Sr7SnB6O18 (space group R-3, #148) by DFT-r2SCAN => electrons per atom (filled shells, Sn 5s) 0.7, band centre from the valence band top (filled shells, Sn 5s) -7.62 eV, electrons per atom (filled shells, Sn 5p) 1.0, band centre from the valence band top (filled shells, Sn 5p) -5.13 eV, electrons per atom (filled shells, B 2p) 1.1, band centre from the valence band top (filled shells, B 2p) -3.93 eV
W3MnIr4 (space group I4/mmm) by DFT-r2SCAN => shear modulus 175 GPa, Young's modulus 444 GPa, Poisson ratio 0.27, density 19.6 g/cm³, hydrostatic bulk modulus 319 GPa, universal anisotropy index 0.46
ZnPtRhNi (space group I-4m2, #119) by DFT-r2SCAN => unscreened plasma energy of free electrons 5.73 eV, least unscreened plasma energy over polarisations 5.66 eV, plasmonic quality −ε1/ε2 at 633 nm 0.30, sunlight absorbed by an opaque piece 34 %, daylight through a 10 nm film 19 %, width of hyperbolic range 0.00 eV
IrRh2MgB (space group P4/mmm, #123) by DFT-r2SCAN => interband ε2 (3 eV) 15, interband ε2 (5 eV) 6.3
ZnNbTa (space group Cmmm, #65) by DFT-r2SCAN => volume 16.6 Å³/atom
La3Pd2Al7 (space group R-3m) by DFT-r2SCAN => interband ε2 (3 eV) 13, interband ε2 (5 eV) 8.7
ZnAu3Ba2Ge4 (space group P-4m2, #115) by DFT-r2SCAN => mean Bader basin volume (Ba) 25.2 Å³, mean Bader basin volume (Au) 25.4 Å³, mean Bader basin volume (Zn) 17.0 Å³, mean Bader basin volume (Ge) 20.3 Å³
Al7Cu2Gd2Ca (space group R-3m, #166), recoil-free γ-ray resonance absorption by gadolinium-155 by DFT-r2SCAN => isomer shift against a source in SmPd3 (Gd) 0.40 mm/s, quadrupole coupling (Gd) 1.26 mm/s, field gradient Vzz (Gd) 2.87 ×10²¹ V/m², field gradient's asymmetry (Gd) 0.00